Within r²SCAN+rVV10, SnS<sub>3</sub> (P2<sub>1</sub>/m) is found to have an atomic volume of 31.4 Å^3/atom.
Au<sub>2</sub>WSiTe<sub>5</sub> (P-1) was studied in r²SCAN+rVV10, where its volumetric mass density equals 8.20 g/cm³, its ΔE vs. competing phases equals 139 meV atom⁻¹, its E<sub>coh</sub> per atom equals 3.69 eV/atom and its electronic DOS g(E<sub>F</sub>) equals 0.24 per eV per atom.